DFT results

1. Al1 Co2 Ge5 Ni4 (space group I4/mmm): HSE magnetization M 0.17 μB/atom
2. Na5 Sn2 (space group R3̄m): r²SCAN formation energy per atom -0.24 eV/atom
3. Lu3CuO6 (space group P-1), +1% uniaxial strain along [100]: HSE calculated direct band gap 2.463 eV, energy difference ΔE with respect to the unstrained lattice 0.692 meV per atom, applied uniaxial stress (σ > 0 for tension) 1.785 GPa
4. H4 Lu2 S2 Sr1 (space group I4/mmm), +1% [100] uniaxial strain, lateral dimensions fixed: r²SCAN wavenumber of the lowest-lying optical phonon at the Brillouin zone centre (negative if imaginary) 69.41 cm-1
5. ordered Cs₀.₅Rb₀.₅CuBr₀.₅Cl₁.₅ (space group Cm): PET-MAD-S 1.6 (machine-learned potential) bulk modulus K 24 GPa
6. Na1 Rh1 Se2 (space group P3̄m1): r²SCAN electron effective mass 0.31 m₀
7. As2 Ni2 Sr1 (space group I4/mmm), biaxially strained by +3% in the (100) plane: MACE-MPA-0 (machine-learned potential) energy difference ΔE with respect to the unstrained lattice 12.06 meV per atom, mean in-plane stress (negative in compression) 3.343 GPa
8. ordered Rb₀.₅Na₀.₅ZnSb (space group P3̄m1): r²SCAN mean atomic volume 29.4 Å³ per atom